Simulation summary

| Crystal | Case | Theory | Remark | Length of the shortest nitrogen–gallium bond [Å] | Maximum bond distance r_max(N–Ga) [Å] | N–Al(ads) bond length [Å] |
|---|---|---|---|---|---|---|
| clean (101̄0)-oriented GaN surface | surface N atom (bonded to 3 Ga, and to Al of the adsorbate; level with the adsorbate-free surface's top heavy atom) beside reacted AlMe2(OiPr) (split into C4H10AlO (on Ga and N) and CH3 (on Ga)), coverage = 1.01/nm2 | r²SCAN+rVV10 | other products may be lower | 1.95 | 1.98 | 1.89 |